PBEsol run on cubic strontium titanium trioxide (Pm3̄m, no. 221), Rb replacing Sr, site fraction 1/8 finished: length of lattice vector a = 3.904 Å, mean dopant-site bond length (CN = 12) = 2.834 Å, relative change in volume per atom = 0.602 %
HSE06@PBE run on hafnium(IV) sulfide, 2D sheet finished: CBM depth below vacuum = 5.48 eV
GLLB-SC run on monoclinic ZrSSe (C2/m, no. 12) finished: hole conductivity effective mass (directional harmonic mean) = 0.768 mₑ
EAM (force field) run on orthorhombic FeCoNi₂ (Pmmm, no. 47) finished: average volume per atom = 11.1 Å³ per atom
r²SCAN+rVV10 run on monoclinic PbGeSi₄N₈ (Pm, no. 6) finished: calculated band gap Eg = 1.79 eV
PBE run on body-centered cubic wolfram finished: length of lattice vector a = 3.186 Å, ρ_calc = 18.88 g cm⁻³, average nearest-neighbor distance ⟨dNN⟩ = 2.759 Å, smallest interatomic separation = 2.759 Å; vs lab value: a = 3.168 Å (bcc α-W), density = 19.3 g/cm³ (bulk)
PBE0 run on trigonal InGa₂PAs₂(112̄0) surface (P3m1, no. 156), 10.3 Å thick film finished: ionization potential (IP) = 5.75 eV
PET-OMat-S (machine-learned potential) run on monoclinic AgCu₂Al₃ (C2, no. 5) finished: average volume per atom = 14.7 Å³ per atom
PBE+D3(BJ) run on α-cristobalite silicon(IV) oxide(001) surface, 5.3 Å thick film (remark: doubtful: it includes the strain energy of another functional's geometry) finished: E_surf = 2.07 J m⁻²; vs lab value: SiO2 (phase not stated): mean surface energy = 0.3 J/m²
SCAN run on KBi2 (Fd-3m) (remark: doubtful: the k-mesh, or the interpolation on it, may be too coarse) finished: near-Fermi-level density of states (DOS, window half-width ≈ 0.4 eV) = 0.267 states/eV per atom
PBEsol run on 2H-SiC (P63mc), (10-10) surface, 8.0 Å film, hydrogen-capped finished: CBM depth below vacuum = 2.16 eV
PBE run on monoclinic TaV(100) surface (P2₁/m, no. 11), 11.0 Å thick film finished: near-Fermi-level density of states (DOS, window half-width ≈ 0.2 eV) = 1.584 states/eV per atom
PBE run on Sc2SiGeO7 (Cm) finished: me* = 2.38 mₑ
LDA run on A7 elemental antimony(0001) surface, 14.7 Å thick film (remark: doubtful: it includes the strain energy of another functional's geometry) finished: E_surf = 0.36 J m⁻²
PBEsol run on WIr3O8 (R-3), N substituting for O (next to 3 Ir), 12.5% N finished: length of lattice vector a = 6.920 Å, unit cell dimension c = 8.515 Å, mean dopant-site bond length (CN = 3) = 1.934 Å, relative change in volume per atom = -0.068 %
LDA run on monoclinic ordered MoS₁.₅Se₀.₅ (P2₁/m, no. 11), 2D sheet, 2 monolayers finished: hole conductivity effective mass (directional harmonic mean) = 1.440 mₑ